{"formula": "Cr2BeB2", "sg": "P4/mbm", "xc": "r2SCAN meta-GGA", "volume [Å3/atom]": 8.2}
{"formula": "ZrTaB5", "sg": "C2/m, No. 12", "xc": "r2SCAN meta-GGA", "volume [Å3/atom]": 9.3}